Ir (iridium) (space group Fm$\bar{3}$m, cubic), random substitution of iridium by aluminum, defect-to-lattice-site ratio 2.9:100 / GGA-PBEsol / crystallographic density D$_x$: 22.1 g/cm^3 / relative volume difference from the pristine crystal with the same number of sites (uncertain by 0.5 percentage points or more): -0.1 %
InGaZnO$_4$ in the amorphous state, In atom (neighbours O at 2.06, 2.13, 2.17, 2.19, 2.21 and 2.43 Å; nearest metal Ga at 3.02 Å; 4.19 Å from the defect) at an O vacancy (charge +1; the missing O was bonded to 1 Ga and 3 Zn; nearest metals Ga at 1.6 Å, Zn at 2.0 Å, Zn at 2.7 Å, Zn at 2.8 Å and Ga at 3.6 Å) / LAK on r²SCAN geometries (remark: a learned potential made the glass; this form is never the stable one in HSE06) / integrated s spin density within the atom's PAW sphere: 0.001 electrons / spin-up minus spin-down p occupancy of the atom's PAW sphere: 0.000 electrons / on-site d spin population (PAW sphere): 0.000 electrons
stepped 4H-SiC(0001) surface with bilayer steps, H-terminated except at the reaction site, reaction C2H2(g) → C2H2* (addition to dangling bonds; one C atom bonds to each site) at an atom of a step's edge and a top atom bonded to it (bare C and bare Si), 2.62 nm² simulation cell / HSE06-D3(BJ)//r²SCAN+rVV10 (remark: r2SCAN+rVV10 missed its lab check on barriers) / activation barrier relative to the adsorbed state: 0.10 eV / ΔE$_{TS}$ with reactants at infinite separation as reference: -0.62 eV / E$_a$,rev: 2.57 eV
gas-phase reaction SbH2(vinyl) → SbH2 + vinyl / CCSD(T)//PBE0-D3(BJ) (remark: not checked against measurements) / BDE at 298 K: 269.9 kJ mol⁻¹
Rh (space group Fm-3m), free-standing 0.44 nm thick (111) film, 2 atomic layers / PBEsol on rescaled r²SCAN geometries (remark: the relaxation wasn't fully converged) / DOS at E$_F$: 1.72 states/(eV atom)
Si (silicon), Pt$_{\mathrm{i}}$, neutral defects, 1 × 10²⁰ cm⁻³, 300 K, RTA / HSE06 (partly with r²SCAN force constants) + T-matrix and Boltzmann transport (remark: the same calculation in r2SCAN missed its lab check; from a small supercell, whose images affect the defect strongly; rough, as an atom is too loosely held to be harmonic) / upper cutoff frequency for 50% of the cumulative phonon thermal conductivity: 2.9 THz / phonon MFP at 50% thermal conductivity accumulation: 120 nm
gaseous [In(OMe)]2 / PBE0-D3(BJ) / μ: 0.03 D / HOMO eigenvalue: -5.75 eV / computed frontier orbital energy gap: 4.67 eV / ZPE: 215.5 kJ mol⁻¹ / standard molar entropy at 298 K: 443 J/(mol K) / harmonic wavenumber of the strongest infrared band: 1105 1/cm
clean rutile GeO$_2$(110) surface, etch step HCl(g) → Cl (on 1 Ge) + H (on 1 O) (HCl splitting its H-Cl bond, starting over Ge and O), lateral cell size: 1.07 nm² / r²SCAN+rVV10 (remark: sensitive to the slab's thickness) / zero-point energy difference, product minus isolated reactants: 0.16 eV
amorphous SiO$_2$ surface with an OH density of 4.1 nm⁻², reaction O-H* + SiH(NMe2)3 → O-SiH(NMe2)2* + HNMe2 (SiH(NMe2)3 = tris(dimethylamino)silane) at a full inhibitor layer of (dimethylamino)trimethylsilane (bound by SiMe3(NMe2) + H* → SiC3H9* + C2H7N; 2.8 per nm²), less one molecule per cell,, 1.45 nm² periodic slab model / ωB97M-V//r²SCAN+rVV10 (remark: not checked against measurements; one patch of a glass that a learned potential made; the by-product is still bonded; the slab has a lower form) / ΔE$_{rxn}$ from separated reactants to the byproduct-bound intermediate: -0.15 eV
Mo3S3Br (space group R-3), r2SCAN structure / GGA-PBEsol / resistivity–mean free path product for transport along a, constant-λ approximation: 36.2 ×10⁻¹⁶ Ω m² / c-axis ρ₀λ figure of merit in the constant-mean-free-path approximation: 38.5 ×10⁻¹⁶ Ω m² / resistivity-mean free path product ρλ in the constant-λ approximation (from the orientationally averaged conductivity): 36.9 ×10⁻¹⁶ Ω m²
bare TiN(100), tetrakis(dimethylamido)molybdenum adsorbed on a full inhibitor layer of bis(dimethylamino)dimethylsilane (bound by SiMe2(NMe2)2 → SiC4H12N* + C2H6N*; 1.1 per nm²), 1.78 nm² cell / transition-state theory on r²SCAN+rVV10 (remark: not checked against measurements; its electronic state is in doubt; with estimated vibrations) / Arrhenius desorption activation energy of the intact molecule at 250 °C: 0.66 eV / log10(A$_{des}$ / s⁻¹) for molecular desorption at 250 °C: 18.6 / log10 of the molecular desorption rate constant in s⁻¹ at 150 °C: 10.8 / log10 of the molecular desorption rate constant in s⁻¹ at 250 °C: 12.3
wurtzite Al0.67Sc0.33N with Gd on 12.5% of the cation sites, stress-free, one quasi-random Al26Sc16Gd6N48 cell / r²SCAN+rVV10 / volume/cation: 24.74 Å3 / ratio of lattice constants c/a: 1.497 / average internal parameter u: 0.4027
the aqueous cleavage of the Si-O bond of Si(OSiH3)3-OH (a cluster model of SiO2) by H2F3⁻, 3 further explicit waters, etchant at 1 mol/L, associative path / PBE0-D3(BJ)/SMD//B3LYP-D4 (remark: this method missed its lab check) / ΔG‡ at 25 °C (maximum rise in G from the reactants or any prior minimum): 62.0 kJ mol⁻¹ / base-10 logarithm of the per-bond Eyring rate in s⁻¹ at 25 °C and an etchant concentration of 1 mol L⁻¹: 1.9
TaN(001)–amorphous HfO$_2$–TaN(001) junction, O atom (bonded to 4 Hf at 2.14 to 2.81 Å and 1 Ta at 2.16 Å; 2.0 Å into the amorphous HfO2 from the electrode's outer plane) in a stack / r²SCAN ΔSCF (remark: atoms' shifts narrowly missed their lab check; one small model of the interface; the oxide's binding energies are probably too high) / O 1s CEBE (zero at E$_F$, scale calibrated to one measured line): 531.08 eV
amorphous oxide of In and Zn in the atomic ratio 5:1, In atom (bonded to 6 O at 2.04 to 2.50 Å), defect-free quenched configuration #1 / r²SCAN (remark: such values missed their lab check, which had only other elements; a learned potential made the glass) / ¹¹⁵In quadrupolar coupling constant C_Q: -307 MHz / quadrupolar asymmetry: 0.64
gaseous InMe(SiH3)⁻, singlet, anion of: methyl(silyl)indium / ωB97X-D3(BJ) / In–C interatomic distance: 2.278 Å / In–Si interatomic distance: 2.731 Å / ∠C–In–Si: 88 deg
HfZrO4 (space group Pc), F on O's site, polar orthorhombic phase, Hf and Zr in alternate (001) planes, charge 0, spin 1/2, on the O site with 1 Hf and 2 Zr at a mean 2.11 Å, about C1 symmetry, nucleus: Zr with 7 O at 2.07 to 2.22 Å, 3.33 Å from the atom with the most spin / DD-PBE0 on HSE06 geometries / ∫(ρ↑ − ρ↓) dV over the atom's Voronoi cell: 0.097 electrons
a (110) superlattice of rock-salt MgO and BeO, 1 and 1 cation planes in turn, stress-free, space group P21 / GGA-PBEsol (remark: not checked against measurements; the rock-salt cell is probably only metastable) / lowest zone-center optical phonon frequency of the 8-atom cell without LO-TO splitting: 227 1/cm / highest zone-centre optical phonon frequency in the 8-atom cell without LO-TO splitting: 918 1/cm
Zr(NEtMe)4 adsorbed on bare Co(0001), non-dissociative adsorption, θ = 0.68 nm⁻² / rev-vdW-DF2 (remark: the same calculation in r2SCAN+rVV10 missed its lab check) / ΔE$_{ads}$ (negative means binding): -2.12 eV
clean m-ZrO$_2$($\bar{1}$11), C atom (bonded to H, 2 C and Ru, and to Zr of the surface) of intact adsorbed Ru(EtCp)2, surface coverage 0.75 nm⁻² / r²SCAN ΔSCF on r²SCAN+rVV10 geometries (remark: its lab check passed, but had no case like this) / E$_B$(C 1s) (adsorbate-free surface E$_{vac}$ = 0, calibrated to one experimental line): 289.83 eV
gas-phase reaction SnCl$_3$Br⁻ → SnCl$_2$Br + Cl⁻ / ωB97M-V//ωB97X-D3(BJ) (remark: not checked against measurements) / dissociation energy at 0 K: 2.45 eV
amorphous In-Ga-Zn-O (In:Ga:Zn = 5:1:6), O atom (bonded to 3 In and 1 Zn; 3.68 Å from the defect) at an O vacancy (charge 0; the missing O was bonded to 3 In; nearest metals In at 1.3 Å, In at 2.2 Å, In at 3.0 Å, Zn at 3.3 Å and In at 3.3 Å) / r²SCAN (remark: such values missed their lab check; a learned potential made the glass; includes a lasting rearrangement of the glass; the sign means little, as η is near 1) / ¹⁷O QCC (C_Q): 1.37 MHz / quadrupolar asymmetry: 0.92
product complex of the gas-phase silylation Ir(C2H4)2Cp + SiH4 → Ir(C2H4)2(SiH3) + CpH, singlet state / ωB97X-D3(BJ) / d(Ir–C) for the bond broken by the reaction: 2.15 Å / Mayer bond order for the iridium–carbon bond that undergoes cleavage in the reaction: 2.21 / d(H–Si) for the bond broken by the reaction: 2.64 Å / Mayer bond order for the hydrogen–silicon bond that undergoes cleavage in the reaction: 0.00 / r_Ir–Si (bond formed during the reaction): 2.38 Å / Mayer bond order of the new Ir–Si bond made by the reaction: 0.84
dissociative electron attachment to gas-phase MoO$_2$F yielding MoOF⁻ + O / ωB97M-V//ωB97X-D3(BJ) (remark: not checked against measurements) / E$_{th}$ (thermochemical, 0 K): 4.71 eV